DFT results

gaseous Ge(NH2)⁻ (triplet, anion of: amidogermanium) was studied in r2SCAN-D4//ωB97X-D3(BJ) (remark: the singlet is spin-contaminated, so the true gap is probably about twice this), where its triplet-to-singlet electronic energy change equals 0.16 eV.

gaseous WCl5(NCMe)⁻ (triplet, anion of: (acetonitrile)pentachlorotungsten) was studied in ωB97M-V//ωB97X-D3(BJ) (remark: the singlet is spin-contaminated, so the true gap is probably about twice this), where its triplet-to-singlet electronic energy change equals 0.31 eV.

gaseous ZrClBr (name: bromochlorozirconium) was studied in PBE0-D3(BJ)//ωB97X-D3(BJ) (remark: the singlet is spin-contaminated, so the true gap is probably about twice this), where its triplet-to-singlet electronic energy change equals 0.17 eV.

gaseous MoO(OEt)⁻ (triplet, anion of: ethoxooxomolybdenum) was studied in ωB97M-V//ωB97X-D3(BJ) (remark: the singlet is spin-contaminated, so the true gap is probably about twice this), where its triplet-to-singlet electronic energy change equals 0.39 eV.

Within ωB97M-V//ωB97X-D3(BJ), gaseous Ru(N2) (name: (dinitrogen)ruthenium) (remark: the singlet is spin-contaminated, so the true gap is probably about twice this) is found to have a triplet-to-singlet electronic energy change of 0.30 eV.

gaseous Ru(CO)(N2) (name: carbonyl(dinitrogen)ruthenium) was studied in PBE0-D3(BJ)//ωB97X-D3(BJ) (remark: the singlet is spin-contaminated, so the true gap is probably about twice this), where its triplet-to-singlet electronic energy change equals 0.34 eV.

Within r2SCAN-D4//ωB97X-D3(BJ), gaseous TiCl2(NEtMe)⁻ (triplet, anion of: dichloro(ethylmethylamido)titanium) (remark: the singlet is spin-contaminated, so the true gap may differ much) is found to have a triplet-to-singlet electronic energy change of 0.24 eV.

Within PBE0-D3(BJ)//ωB97X-D3(BJ), gaseous TaEtCl3⁻ (triplet, anion of: trichloro(ethyl)tantalum) (remark: the singlet is spin-contaminated, so the true gap may differ much; a ground state's spin is unsure) is found to have a triplet-to-singlet electronic energy change of 0.20 eV.